Simulation summary

According to DFT-r2SCAN, monoclinic (P21/c) ZrO2 with Y on 3.12% of the cation sites and Nb on 3.12% of the cation sites (stress-free, one quasi-random Zr30YNbO64 cell) (remark: not checked against measurements) has a calculated band gap (counting any defect levels) of 3.47 eV.

At the scalar-relativistic r2SCAN level, an isolated pair of neutral Kr and Nb atoms (lowest electronic state found, relative to the separate atoms) (remark: not checked against measurements) shows an interaction energy (0.7 Å apart) of 722.2 eV, an interaction energy (0.8 Å apart) of 455.3 eV, an interaction energy (0.9 Å apart) of 296.5 eV, an interaction energy (1 Å apart) of 196.0 eV, an interaction energy (1.1 Å apart) of 131.0 eV and an interaction energy (1.2 Å apart) of 88.53 eV.

According to DFT-r2SCAN, O on Sb's site at the intrinsic stacking fault on (111) in GaSb (F-43m) (charge +1) has a Bader charge of O (on the site nearest the fault plane) of -1.28 e, a distance from O to its nearest atom (on the site nearest the fault plane) of 2.012 Å, a Bader charge of O (far from the fault) of -1.28 e and a distance from O to its nearest atom (far from the fault) of 2.015 Å.

At the RPBE//rev-vdW-DF2 level, the elementary step MoCl4* + SiI3* → MoCl3* + SiClI3* on Si-terminated tetragonal MoSi2(112) (remark: the surface itself rearranges; further bonds break past the saddle) shows an activation barrier from the separately adsorbed reactants of 0.65 eV.